Computed values

RPBE//rev-vdW-DF2 run on reaction CoCp(CO)2(g) + 4 O3(g) → Co(s) + 7 CO2(g) + 5/2 H2(g) (remark: this method missed its lab check, putting depositions too far uphill) finished: electronic contribution to the reaction energy = -30.57 eV, reaction Gibbs energy at 200 °C with all gaseous species at partial pressures of 1 bar = -33.33 eV, reaction Gibbs energy at 300 °C with all gaseous species at partial pressures of 1 bar = -33.86 eV, reaction Gibbs energy at 400 °C with all gaseous species at partial pressures of 1 bar = -34.39 eV